First-principles data

| formula | case | method | harmonic wavenumber [cm-1] | harmonic wavenumber (D in place of the defect's H) [cm-1] | harmonic wavenumber (¹³C in place of ¹²C at the defect's C) [cm-1] |
|---|---|---|---|---|---|
| baddeleyite-type hafnium(IV) oxide | defect pair of an interstitial H atom and C substituting for O, charge +3, at a 3-fold site of O, C1 symmetry, local vibrational mode: the highest of 5, mainly a stretch of C-H | r2SCAN | 3175 | 2325 | 3167 |